DFT results

BaPdO<sub>3</sub> (space group P6<sub>3</sub>mc) by DFT (PBEsol) -> theoretical VBM–CBM gap 1.6 eV
Rh3PtGa2 (space group P2/m), +2% biaxial strain in the (001) plane by DFT (PBEsol) -> theoretical VBM–CBM gap 0.0 eV